First-principles data

| compound | system | method | result |
|---|---|---|---|
| the reactant complex of the gas-phase protolysis Sc(OH)2Br + H2O → Sc(OH)3 + HBr | singlet | ωB97X-D3(BJ) | H-Br distance (bond that the reaction forms) 2.80 Å; H-Br Mayer bond order (bond that the reaction forms) 0.04 |
| TS of the protolysis WBr3F2(g) + HF(g) → WBr2F3(g) + HBr(g) | doublet path | ωB97X-D3(BJ) | H-Br distance (forming bond) 1.58 Å; H-Br Mayer bond order (forming bond) 0.68 |
| TS of the silylation SiBr4(g) + SiHCl3(g) → SiBr3SiCl3(g) + HBr(g) | singlet path | ωB97X-D3(BJ) | H-Br distance (forming bond) 1.82 Å; H-Br Mayer bond order (forming bond) 0.30 |
| NbBr5···HN(CH3)2 reactant complex on the gas-phase protonolysis pathway to Nb(N(CH3)2)Br4 + HBr | singlet | ωB97X-D3(BJ) | H-Br distance (bond that the reaction forms) 2.78 Å; H-Br Mayer bond order (bond that the reaction forms) 0.00 |